Simulation summary

Crystal	System	Functional	Remark	Result
a free-standing (001) film of 6 cation layers cut from antipolar orthorhombic (Pbca) Hf0.5Zr0.5O2	indexed on a 10.0 × 5.2 × 5.1 Å cell, Hf and Zr in alternate planes, bare, doped with 2 Y for Hf and 1 O vacancy per 53 Å² cell, dopants in the second cation layer	r2SCAN on r2SCAN+rVV10 geometries	not checked against measurements; includes a lasting rearrangement of the host	solution energy (taking up bixbyite Y2O3 and giving off monoclinic HfO2) -0.214 eV per Y; change on doping in the vacuum-level step (face near the dopants minus far face) 1.12 eV
freestanding (001)-oriented ZrO2 thin film 6 cation layers thick, cut from the ferroelectric orthorhombic Pca2_1 phase	polar axis c, 1×2 cell, with 2 × (OH⁻ added on the positive face and H⁺ added on the negative face), doped with 1 Y for Zr and 1 interstitial H per 53 Å² cell, dopants in the middle layers	r2SCAN+rVV10	not checked against measurements	solution energy (taking up bixbyite Y2O3 and H2O and giving off monoclinic ZrO2) -0.182 eV per Y
slab model of the monoclinic HfO2 (001) surface (P21/c, free-standing, 6 cation layers)	2×1 cell, bare, doped with 1 Y for Hf and 1 interstitial H per 53 Å² cell, dopants in the outermost cation layer	PBEsol on r2SCAN+rVV10 geometries	not checked against measurements	solution energy (taking up bixbyite Y2O3 and H2O and giving off monoclinic HfO2) -1.638 eV per Y; change on doping in the vacuum-level step (face near the dopants minus far face) -0.63 eV